DFT results

Hf₀.₂₅Zr₀.₇₅O₂:Sr (3.12 cat%) in the monoclinic P21/c phase with compensating V_O on 1.56% of sites, unstressed, disorder represented by a single Zr₂₄Hf₇SrO₆₃ quasirandom cell | r²SCAN+rVV10 (remark: not checked against measurements) | energy relative to the polar Pca21 phase: -23.8 meV per formula unit
magnesium and tantalum co-doped ZrO₂, monoclinic P21/c polymorph, 3.12% and 6.25% of cation sites respectively, unstressed, disorder represented by a single Zr₂₉Ta₂MgO₆₄ quasirandom cell | r²SCAN (remark: not checked against measurements) | energy relative to the polar Pca21 phase: -49.2 meV per formula unit